[DFT-r2SCAN] α-Ga2O3, Hf_Ga defect, in the q = +1 charge state: on-site force constant of Hf (softest direction) = 24.4 eV/Å², on-site force constant of Hf (intermediate direction) = 29.0 eV/Å², on-site force constant of Hf (stiffest direction) = 29.0 eV/Å²
[DFT-r2SCAN] 3C-SiC, Hf_Si defect, neutral charge state: on-site force constant of Hf (in any direction) = 28.9 eV/Å²
[DFT-PBEsol] rutile SnO2 (No. 136), Hf_Sn defect, neutral charge state: on-site force constant of Hf (softest direction) = 16.0 eV/Å², on-site force constant of Hf (intermediate direction) = 21.0 eV/Å², on-site force constant of Hf (stiffest direction) = 27.5 eV/Å²